1. ordered In$_{0.75}$Ga$_{0.25}$Se (P3m1): PET-OMAD-S+D3(BJ) (machine-learned potential) shear modulus (Hill average) 13.46 GPa, Young's modulus (Hill average) 35.90 GPa, elastic constant C11 72.06 GPa, elastic constant C12 28.17 GPa, elastic constant C13 17.61 GPa, elastic constant C33 57.02 GPa
2. cubic perovskite rubidium tin triiodide: r2SCAN energy of formation -1.1 eV per atom